{"formula": "Nb3VC2N2", "sg": "P-6m2", "xc": "PBE", "ΔH_f [eV atom⁻¹]": -0.71}